DFT results

PET-OMAD-S (machine-learned potential) run on GaInS3(001) surface in C2/m, No. 12, 7.0 Å slab (remark: doubtful: a label or description may not fit the structure that was computed) finished: surface energy = 0.49 J/m2
PET-MAD-S 1.6 (machine-learned potential) run on D022 tantalum trialuminide finished: formation energy = -0.38 eV/atom [measured: formation enthalpy -26.1 kcal/mol, or -0.283 eV/atom (298 K)]
PBE+D3(BJ) run on ordered Ge0.5Si0.5O2 in P2_1, No. 4 finished: calculated band gap = 4.19 eV
DFT (PBEsol) run on InAsCrO6 in P312, No. 149 finished: magnetic moment = 0.22 μB/atom
PBE+D3(BJ) run on trigonal tellurium(10-11) surface, 14.8 Å slab (remark: doubtful: it includes the strain energy of another functional's geometry) finished: surface energy = 0.78 J/m2
DFT (PBEsol) run on scheelite lanthanum niobate(001) surface, 5.9 Å slab finished: surface energy = 0.75 J/m2
DFT (PBE) run on fcc hafnium finished: density of states within about 0.2 eV of the Fermi level = 1.413 states/eV per atom, mean Fermi velocity = 4.771 10⁵ m/s
DFT (PBEsol) run on Ca4HfZr3S12 in Pm finished: formation energy = -1.82 eV/atom
AM05 run on LuScSi2O7 in C2, neutral Lu interstitial, 33-atom cell, from the pure elements (remark: doubtful: it includes the strain energy of another functional's geometry) finished: formation energy = 3.74 eV
HSE06@PBE run on As4S2OSe3, freestanding sheet (remark: doubtful) finished: electron affinity = 4.01 eV
r²SCAN+rVV10 run on RuNiSi4 in P4/mmm, (101) surface, 15.9 Å film finished: work function = 5.18 eV
DFT (PBEsol) run on ZnCdMg2S4 in Pm, No. 6, Cl_S defect (next to 3 Mg and 1 Zn), sublattice concentration 1/16 finished: calculated widest gap near the Fermi level = 1.751 eV, calculated gap between filled and empty levels = 0.000 eV
DFT (PBE) run on L12-ordered PtFe3(111) surface, 8.6 Å slab finished: mean distance to the nearest neighbour = 2.616 Å, distance between the film's outermost nuclei = 6.468 Å, shortest distance between two atoms = 2.593 Å
DFT (PBEsol) run on nickel finished: lattice constant a = 3.462 Å, density = 9.396 g/cm³, mean distance to the nearest neighbour = 2.448 Å, shortest distance between two atoms = 2.448 Å [measured: a = 3.52 Å (fcc, 298 K), density 8.908 g/cm³ (ccp, 293 K)]
DFT (PBEsol) run on calcium iodide(001) surface in Pnnm, No. 58, 13.7 Å slab finished: surface energy = 0.28 J/m2
DFT (PBEsol) run on GaAgCa2 in Amm2, No. 38 finished: volume = 25.7 Å³/atom